Benchmark for Li2CrO4·2H2O (P212121)

Density. Calculations give 2.2 g/cm³ with r2SCAN. Measurements give 2.15 g/cm³ (orthorhombic) and 2.149 g/cm³ (orthorhombic, from specific gravity).